Simulation summary

formula, symmetry, method, energy of formation [eV per atom]
MoTeO6, Pc, r²SCAN, -1.49
F6 Ti1 Tl2, P-3m1, HSE, -2.89